First-principles data

When a sheet of Sb2Te3 (R-3m) (3 layers) is calculated with PBEsol+D3(BJ), the ionization potential is 4.45 eV.